Calculated properties

Task: estimate the r²SCAN with the gap of HSE06, with independent particles result for ThSiO4 [I4_1/a, tetragonal].
Answer: largest principal static electronic refractive index n(0) 1.89 and single-oscillator energy E0 11.9 eV

Task: estimate the r²SCAN result for the (01-12) surface of TiV2N3 [R-3m].
Answer: surface energy σ 1.76 J/m²

Experimentally, YN (Fm-3m) has a density of 5.89 g/cm³ (X-ray density) and a cohesive energy of 1197 kJ/mol, or 6.203 eV per atom (heats of formation).
Q: What does r²SCAN give for rock salt YN?
A: The calculated density is 5.83 g cm⁻³, the decomposition energy ΔEd (compound minus competing phases) is -334 meV atom⁻¹ and the E_coh is 6.41 eV per atom.

Task: estimate the r²SCAN+rVV10 result for ThSn2N [P4/nmm].
Answer: volume 24.0 A^3/atom

Task: estimate the r²SCAN result for beta-V2N [P-31m, trigonal].
Answer: minimum eigenvalue of the electron-phonon resistivity tensor ρe-ph at 300 K 30.49 uOhm cm

Task: estimate the the Boltzmann equation for a metal (on r²SCAN's electron-phonon coupling, with PBEsol's spin-orbit correction) result for ordered Hf0.5Zr0.5B2 [P6/mmm, hexagonal] (spin-orbit: if heavy).
Answer: intrinsic (phonon-limited) resistivity ρe-ph at T = 300 K (r²SCAN plus SOC correction, if any) 5.47 uOhm cm, phonon-limited resistivity at 300 K along the most conductive direction (r2SCAN, with any spin-orbit correction) 5.04 uOhm cm, resistivity anisotropy ρ_max/ρ_min (r2SCAN, with any spin-orbit correction) 1.31, electronic mean free path ℓ at T = 300 K from r²SCAN, with any spin–orbit coupling correction included 44.8 nm, Drude relaxation time at 300 K 43.9 fs and r2SCAN square-wire resistivity ρ (w = 8 nm, T = 300 K, any SOC correction included) 27.8 uOhm cm

Task: estimate the r²SCAN result for the (103) surface of YSiBrF4 [P21/m].
Answer: surface energy σ 0.18 J/m²

Q: What does DD-r²SCANH with spin-orbit coupling give for ordered Ga2SiAsTe0.5Se1.5 [P3m1, trigonal]?
A: The calculated bandgap is 1.10 eV.

Task: estimate the r²SCAN+rVV10 result for the (11-2) surface of Sr8BiSb3Se2 [C2] (remark: may be polar).
Answer: surface energy σ 0.68 J/m²

Task: estimate the r²SCAN result for the (111) surface plane of cubic Lu2O3.
Answer: IP 5.68 eV

Q: What does r²SCAN+rVV10 give for Ag2HgO2 [C2/m]?
A: The E_form is -0.20 eV per atom.

Q: What does r²SCAN, intrinsic part, bands filled at 300 K give for NaAu2Tl [Cmcm, orthorhombic]?
A: The r2SCAN spin Hall conductivity with spin polarization parallel to the spin current is 83 ħ/e S/cm and the intrinsic spin Hall conductivity calculated with r²SCAN is 66 ħ/e S/cm.